Simulation summary

crystal, space group, method, result
La3Y12Sc, P4/mmm, DFT (r2SCAN), closest Y–Sc contact distance 3.56 Å; closest Y–Y contact distance 3.56 Å; closest La–Y contact distance 3.60 Å
C₁₀H₁₈BaN₂O₁₈, C2/m, r2SCAN+rVV10, N 2p orbital occupancy per atom 3.9; VBM-referenced center of mass of the occupied N 2p partial DOS -6.88 eV; H 1s orbital occupancy per atom 0.5; VBM-referenced center of mass of the occupied H 1s partial DOS -6.61 eV